Simulation summary

1. NdNi2As2 [No. 129]: r2SCAN meta-GGA unscreened Drude plasma energy 3.95 eV, minimum unscreened plasma energy over polarizations 3.20 eV, first (lowest) plasmon energy 17.26 eV, solar absorptance of an opaque sample 45 %, daylight transmission at 10 nm thickness 26 %, energy width ΔE of the hyperbolic window 0.00 eV